First-principles data

CoPt7 in Fm-3m, FM state by PBEsol+SOC => calculated band-gap energy 0.00 eV
Cs2GeBr3Cl2I in Cm by r2SCAN meta-GGA (remark: doubtful: it includes the strain energy of another functional's geometry) => formation energy from the elements -1.44 eV atom⁻¹
Rb2MoOCl5 in I4mm by MACE-MPA-0 (machine-learned potential) (remark: doubtful: it relaxed to a cell whose proportions differ from the given one's by over 8%) => cell volume per atom 28.7 Å3/atom
Ti2Se3Te in P-6m2, uniaxial strain ε = -2.4% along [0001] by rev-vdW-DF2 => cell volume per atom 22.7 Å3/atom
U2N2S in P-3m1 by PBEsol+SOC => net magnetic moment μ 0.36 μB/atom
Pt3Ir2Co5 in P3m1, biaxially strained by +2.25% in the (0001) plane by optB88-vdW => electronic DOS in a window of about ±0.2 eV centered on the Fermi energy 1.360 states/eV per atom, spin polarisation near the Fermi level -19.00 %, largest on-site spin moment 1.815 μ_B
HfGeSi2O8 in Pm by GW (G₀W₀@r2SCAN) => calculated smallest valence-to-conduction band gap at the same k-point 4.271 eV
TiSSe in I2_12_12_1 by GFN1-xTB (tight binding) (remark: doubtful: it relaxed to a cell whose proportions differ from the given one's by over 8%) => hole effective mass mh* harmonically averaged over directions 3.203 m_e
wurtzite HgS by HSEsol (remark: doubtful: it includes the strain energy of another functional's geometry) => energy relative to the P3221 phase -20.71 meV per atom
VReSe4 in Cm, P = 4 GPa by r2SCAN+D3(BJ) => cell volume per atom 18.7 Å3/atom
Mg2AgBr5 in Cmcm by GGA-PBEsol (remark: doubtful) => hole effective mass mh* harmonically averaged over directions 1.386 m_e
TiNiZn5 in P4/mmm, biaxially strained by +0.8% in the (001) plane by WC => electronic DOS in a window of about ±0.2 eV centered on the Fermi energy 0.451 states/eV per atom
TaMn4Al3 in P4/mmm by HSE06 hybrid DFT => calculated band-gap energy 0.00 eV
V2CrIr2CuGa2 in P-4m2 by MACE-MPA-0 (machine-learned potential) => formation energy from the elements -0.30 eV atom⁻¹
CsNa5As2 in Immm by GGA-PBEsol => Hill shear modulus 6.59 GPa, VRH Young's modulus 17.28 GPa, Poisson's ratio νH in the Hill approximation 0.311, longitudinal sound velocity vl (polycrystalline) 3.067 km/s, transverse sound velocity vt of the polycrystalline aggregate 1.606 km/s, elastic Debye temperature θD 167.9 K
Ni3AuSn2 in P6/mmm, ordered P6/mmm structure with 33% unlike-atom pairs by vdW-DF-cx (remark: doubtful: it includes the strain energy of another functional's geometry) => formation energy from the elements -0.08 eV atom⁻¹